* gaseous B(vinyl)3, name: trivinylborane: binary-encounter-Bethe (BEB) theory on G0W0 levels//ωB97X-D3(BJ) (remark: not checked against measurements) total electron-impact ionization cross section at 10 eV 0.0108 Å², total electron-impact ionization cross section at 12 eV 0.836 Å², total electron-impact ionization cross section at 15 eV 2.85 Å², total electron-impact ionization cross section at 20 eV 6.79 Å², total electron-impact ionization cross section at 30 eV 12.6 Å², total electron-impact ionization cross section at 50 eV 17.1 Å²
* Zn_Si at the CoSi₂(111)/β-Si₃N₄(0001) coincidence interface (Si-terminated CoSi₂), substituting for Si 0.7 Å from the interface plane, one solute atom per 0.49 nm², matched at 4:1 surface cells, rotated by 0°, Si3N4 strained by -1.2% and -1.2%: r2SCAN meta-GGA (remark: not checked against measurements; an idealized interface, with no sites tried inside the Si3N4; depends on the coverage, as the cell is narrow) segregation energy relative to a substitutional site in bulk CoSi₂ (negative = favorable segregation) -0.11 eV
* ZrO₂ on Al₂O₃ (both amorphous), Al atom (bonded to 5 O at 1.83 to 2.03 Å; 1.8 Å from the defect's centre; 1.7 Å into the amorphous Al2O3 from the interface) at an O vacancy (charge +2; 0.1 Å into the amorphous Al2O3 from the interface) in a stack: HSE06 ΔSCF (remark: atoms' shifts narrowly missed their lab check; one small model of the interface; includes a wider rearrangement of the stack; atoms move off their sites; the defect has rebonded away from its first site; the frozen core made Al's shifts 12% off in test molecules) Al 2p core-level shift (CLS) referenced to the same atom in the defect-free cell 0.69 eV
* SrMoO₃(001)/PbTiO₃(001)/SrRuO₃(001) stack, listed top to bottom, with both electrodes SrO-terminated and tetragonal P4mm PbTiO₃, short-circuited, 17 cation planes thick, ending in TiO2, cubic perovskite SrRuO3 and cubic perovskite SrMoO3 strained to fit the film, abrupt single-domain model, polarized away from the top interface, planes counted from the interface that the polarization points away from: r2SCAN+rVV10 (remark: not checked against measurements) local density of states at the Fermi energy in cation plane 1 0.0095 per eV per cation, local density of states at the Fermi energy in cation plane 2 0.00054 per eV per cation, local density of states at the Fermi energy in cation plane 3 0.00019 per eV per cation, local density of states at the Fermi energy in cation plane 4 1.8e-05 per eV per cation, local density of states at the Fermi energy in cation plane 5 7.9e-06 per eV per cation, local density of states at the Fermi energy in cation plane 6 3.2e-06 per eV per cation
* interstitial O near the SiO₂/4H-SiC interfaces on both polar faces (model 3), 0.7 Å into the amorphous SiO2 from interface 1, the Si face, (0001), of 4H-SiC against SiO2, bonded to 1 C + 1 Si at charge +2, bonded to 2 Si at charge -2: HSE06 hybrid DFT (remark: one site in one model; this method missed its lab check; includes rebonding) mass-weighted displacement ΔQ between charge states +2 and 0 4.9 amu^½ Å
* cubic BN (F-43m) with a 6.25% Si fraction on the N sublattice (5.3×10²¹ cm⁻³), periodic array of neutral dopants, at the undoped r2SCAN lattice, site symmetry -43m, no spin-orbit coupling: LAK on r2SCAN geometries (remark: not checked against measurements; another form is close in energy, and other methods may prefer it; its carriers are neither clearly free nor bound) shift upon doping of the lowest component of the split minority-spin CBM 0.007 eV, spectral weight w of the lowest-lying sublevel of the minority-spin conduction-band edge 66 %, shift of the second-lowest minority-spin CBM-derived level upon doping 0.050 eV, spectral weight of the second-lowest CBM-derived level (minority spin) 29 %
* the reaction Hf(N(CH3)2)3Cp(g) + SiH3CH3(g) → HfSi(s) + 9/2 C2H4(g) + 3 HCN(g) + 4 H2(g): r2SCAN+rVV10//rev-vdW-DF2 (remark: this method missed its lab check, putting depositions too far uphill) electronic energy of reaction 9.95 eV, free energy change of the reaction at 200 °C, 1 bar of each gas 2.41 eV, free energy change of the reaction at 300 °C, 1 bar of each gas 1.06 eV, free energy change of the reaction at 400 °C, 1 bar of each gas -0.29 eV
* aqueous SiF₃-CH₂CH₂SiH₃ + H₃O⁺ acid hydrolysis reaction (Si–C cleavage, cluster model of SiC or SiCO), 3 further explicit waters, etchant at 1 mol/L, associative path: PBE0-D3(BJ)/SMD//B3LYP-D4 (remark: this method missed its lab check; the change with temperature is unreliable; probably too high, as the hydronium must stay beside the bond) log10 of the per-bond transition state theory rate in s⁻¹ at 80 °C in 1 M etchant -14.9, log10 of the per-bond transition state theory rate in s⁻¹ at 160 °C in 1 M etchant -11.8